{"compound": "slab of Pca2_1 Hf0.5Zr0.5O2(111) in contact on both sides with the (111) surface of short-circuited platinum electrodes", "system": "6 cation planes thick, ordered alloy, fcc Pt strained to fit the film, abrupt single-domain model, polarization counted from cubic fluorite, with 1/2 O removed for each outermost cation at its top interface, at the top electrode", "method": "PBEsol with a finer k-mesh on r²SCAN+rVV10 geometries", "remark": "the same calculation in r2SCAN+rVV10 missed its lab check; an electrode reconstructed; includes any change in the interface's bonding", "n-type SBH difference between polarization states (away from minus toward the electrode) [eV]": -0.05}
{"compound": "m-hafnium(IV) oxide", "system": "lutetium-on-hafnium substitution, charge 0, spin 1/2, about C1 symmetry, nucleus: O with 3 Hf at 2.04 to 2.20 Å, 2.69 Å from the atom with the most spin", "method": "HSE06", "remark": "a lower, rearranged state exists", "¹⁷O Fermi contact term [MHz]": -11.6, "¹⁷O anisotropic HFCC A_aniso (A∥ = A_iso + 2A_aniso) [MHz]": -10.9, "e²qQ/h for ¹⁷O [MHz]": -1.71, "quadrupole asymmetry parameter": 0.85, "N↑ − N↓ in the atom's Voronoi cell [electrons]": 0.062, "s-orbital spin population in the atom's PAW sphere [electrons]": 0.002}
{"compound": "Ir(CH2CHCH2)3 on Ir(100)", "method": "r²SCAN+rVV10//rev-vdW-DF2", "remark": "the same calculation in rev-vdW-DF2 missed its lab check on binding energies", "adsorption Gibbs free energy ΔG_ads(T, p) at T = 200 °C and p = 10 Pa, harmonic approximation [eV]": -0.87, "adsorption Gibbs free energy ΔG_ads(T, p) at T = 300 °C and p = 10 Pa, harmonic approximation [eV]": -0.58, "adsorption Gibbs free energy ΔG_ads(T, p) at T = 400 °C and p = 10 Pa, harmonic approximation [eV]": -0.30}
{"compound": "freestanding (001)-oriented antipolar Pbca HfO2 thin film with a thickness of 6 cation layers", "system": "Miller indices referred to the 10.0 × 5.2 × 5.0 Å cell, unpassivated, 1 Ti_Hf per 52 Å² surface cell, dopants in the outermost cation layer", "method": "LDA on r²SCAN+rVV10 geometries", "remark": "not checked against measurements", "solution energy relative to rutile TiO2 and monoclinic HfO2 [eV per Ti]": -0.724, "ΔE_vac(doped) − ΔE_vac(undoped) with ΔE_vac taken as dopant-side face minus far face [eV]": -0.50}
{"compound": "reaction HI* → H* + I* on Ru(0001) precovered with 1.9 chd per nm²", "system": "1.59 nm² cell, chd: 1,3-cyclohexadiene", "method": "rev-vdW-DF2", "remark": "this method missed its lab check on clean surfaces' barriers; any barrier to entering the layer is left out; the saddle is mainly another motion than the bond's breaking; the top lies below the separated reactants or products", "transition-state level on the energy profile, with the gas-phase reactant as zero [eV]": -0.74}
{"compound": "regular O atom (as a self-trapping site) near the interface of amorphous Al2O3 on amorphous InGa3Zn2O8", "system": "1.9 Å from interface 2 in a-Al2O3, coordinated by 2 Al", "method": "HSE06", "remark": "one site in one model; the glass itself may hold the carrier; this method missed its lab check; includes rebonding", "vertical transition level relative to the a-InGa3Zn2O8 valence band maximum, q = +1 → 0 [eV]": 2.77, "reorganisation energy released in charge state 0 after vertical charge transition from +1 [eV]": 1.91, "configuration coordinate displacement ΔQ for the +1/0 transition [amu^½ Å]": 4.5}
{"compound": "clean Si(001)-2×1", "system": "band of the Ge-Si stretch of SiH bonded to two Cl and Ge (one mode per cell) at the reacting site after the step SiH2Cl2(g) → SiHCl2* + H* (at the two atoms of one dimer (bare Ge and bare Ge)), 2.4 nm² cell", "method": "rev-vdW-DF2", "remark": "not checked against measurements; the product may have lower forms", "IR intensity per cell from the dynamic dipole normal to the surface [km/mol]": 0.3}
{"compound": "amorphous Ta3N5", "system": "one H2 molecule, at one cell's bottleneck, in a ring of 4 Ta and 4 N atoms, centred 1.9 Å from the nearest atom of the undisturbed glass, closest contact H to N 1.90 Å", "method": "transition-state theory on r²SCAN+rVV10", "remark": "not checked against measurements; a learned potential made the glass; bonds of the glass change; for the intact gas, which may also react with the glass; uncertain by an order of magnitude or more; a real film may be far more permeable", "log10 P at 25 °C for that cell (dilute-gas permeability P in mol/(m·s·Pa))": -41.7, "log10 P at 200 °C for that cell (dilute-gas permeability P in mol/(m·s·Pa))": -31.4, "log10 P at 400 °C for that cell (dilute-gas permeability P in mol/(m·s·Pa))": -26.1}
{"compound": "bare (100) facet of MgO", "system": "top Mg atom (originally bonded to 5 O) carrying 2 Cl and 1 en (the surface has 2 H on its O atoms; en = ethylenediamine), 1.41 nm² supercell", "method": "r²SCAN+rVV10", "remark": "a state may be metastable", "Bader charge on Mg [e]": 1.74, "Q_Bader(ligands, total) [e]": -1.72, "outward displacement of the Mg atom [Å]": 1.15, "shortest bond length between the Mg atom and the surface [Å]": 1.99, "number of bonds anchoring the magnesium atom to the surface that remain": 2}
{"compound": "gas-phase ligand exchange Ir(acac)(cod) + TiCl4 → Ir(cod)Cl + Ti(acac)Cl3", "system": "acac: acetylacetonate, cod: 1,5-cyclooctadiene", "method": "r²SCAN-D4//ωB97X-D3(BJ)", "remark": "not checked against measurements", "enthalpy of the singlet transition state for step 2 of 2 relative to the separated reactants at 298 K [kJ/mol]": 4.3}
{"compound": "orthorhombic TiSi (titanium monosilicide)", "space_group": "#62", "system": "rhodium-on-silicon substitution", "method": "r²SCAN", "remark": "not checked against measurements", "solution energy of Rh relative to bulk Rh and bulk Si [eV]": 0.94}
{"compound": "ordered Hf0.5Zr0.5O2", "space_group": "#7", "system": "sulfur-on-oxygen substitution, 2Hf+1Zr-coordinated O site (mean 2.11 Å), net spin polarization 1 μB in the +1 charge state and 0 μB in the 0 charge state", "method": "HISS", "remark": "one charge is never the lowest (negative U); this method missed its lab check", "(+/0) CTL above the VBM [eV]": 2.03, "(+/0) CTL below the CBM [eV]": 4.46}